bare monoclinic HfO2(-111), ordered monolayer of the amine C4H11N (R-NH2 → RNH2*, R = butyl), 4.58 molecules per nm², 2 per cell by rev-vdW-DF2 (remark: this kind of calculation missed its lab check; such tilts were far too large) => average chain tilt angle with respect to the surface normal 16 deg